Simulation summary

Crystal  Space group  Functional  Result
Sr4Sb2O  P21/m, No. 11  r2SCAN+rVV10  modulus of elasticity in shear 18.6 GPa; elastic modulus 46.2 GPa; Poisson's ratio ν 0.24; crystallographic density Dx 4.42 g/cc; bulk modulus B 27.5 GPa; universal anisotropy index A^U 1.6
Ti4GaSiC2  P-6m2  DFT (r2SCAN)  heat of formation -0.86 eV per atom
YCd2  P6/mmm  DFT (r2SCAN)  real part of the dielectric constant at a wavelength of 633 nm -6.4; imaginary part of the dielectric constant at a wavelength of 633 nm 11
Na2AgCaF6  P1, No. 1  DFT (r2SCAN)  net magnetization 0.080 T
C36H24N6O8S4Zn2  P-1  r2SCAN+rVV10 shifted to the HSE06 gap  direct absorption edge (α = 1 μm⁻¹) 3.93 eV; theoretical offset of the absorption onset above the band gap 0.08 eV; direct absorption edge (α = 10 μm⁻¹) 4.16 eV; absorption coefficient at 589 nm from direct transitions 0.00 per μm; ideal solar cell efficiency η (thickness L = 0.5 μm, direct absorption) 0.1 %
ordered Ba0.5Ca0.5AgP  P-3m1, No. 164  DFT (r2SCAN)  theoretical VBM–CBM gap 0.26 eV
ordered YIn0.5Ga0.5  P4/mmm, No. 123  DFT (r2SCAN)  average Bader volume per Y atom 17.9 Å^3; average Bader volume per In atom 33.2 Å^3; average Bader volume per Ga atom 29.0 Å^3
Sr2InSn5  Immm  DFT (r2SCAN)  mean Bader charge on strontium atoms 1.27 e; mean Bader charge on indium atoms -0.19 e; mean Bader charge on tin atoms -0.47 e
C2S2Cl4  P21/c  r2SCAN+rVV10  CBM effective mass 4.10 m_e
Ta6MoPd  I4/mmm, No. 139  DFT (r2SCAN)  shortest Ta–Mo bond length 2.80 Å; shortest Ta–Pd bond length 2.80 Å; shortest Ta–Ta bond length 2.83 Å
CaLaZnIn  F-43m  DFT (r2SCAN)  heat of formation -0.48 eV per atom
EuInN  P4/nmm, No. 129  DFT (r2SCAN)  Eu-5d N(EF) per eV per Eu atom 0.13; Eu-4f N(EF) per eV per Eu atom 1.86; In-5s N(EF) per eV per In atom 0.045; In-5p N(EF) per eV per In atom 0.15; N-2p N(EF) per eV per N atom 0.12
ScAgAl  P-62m, No. 189  DFT (r2SCAN)  lightness in the CIE L*a*b* color space 80; a* coordinate in CIELAB color space -2; b* (CIELAB color) 7; C* (CIELAB color) 7
NiHfF6  R-3  r2SCAN+U  separation of the two highest valence bands in the VBM spin channel 0.00 eV
K2Pd(CO3)2  C2/m  DFT (r2SCAN)  b-axis electron effective mass 0.34 m_e; me*[001] 3.9 m_e
Na2LiTlBr4  Cmcm, No. 63  r2SCAN+rVV10  shortest Li–Br bond length 2.46 Å; shortest Na–Br bond length 2.89 Å; shortest Tl–Br bond length 3.35 Å